Computed values

rev-vdW-DF2 gives an ordered monolayer of the thiol C6H6S (R-SH → RS* + H*, R = phenyl, H* on a surface anion) on bare rutile GeO2(110) (4.2 molecules per nm², 3 per cell) (remark: this kind of calculation missed its lab check; sensitive to the slab's thickness; not every molecule is bonded to the surface; protons moved, so the layer isn't quite the equation's product) a coating thickness t (highest atom of the surface before coating to highest atom of the monolayer, H ignored) of 5.0 angstrom.